Computed values

Q: What does DFT-HSE06 give for a Si dangling bond (three O back bonds) near the interface of SiO2 with the polar faces of 4H-SiC (4.6 Å into the amorphous SiO2 from interface 1, the Si face, (0001), of 4H-SiC against SiO2, total charge 0, reaction: Si-F + H2O → Si-OH + HF) (remark: one path at one site in one model; the bonds that change differ from those named; an end point may not be fully relaxed; not checked against measurements)?
A: The activation barrier in the forward direction is 1.58 eV, the activation energy of the reverse reaction is 1.21 eV and the ΔE = E_final − E_initial is 0.36 eV.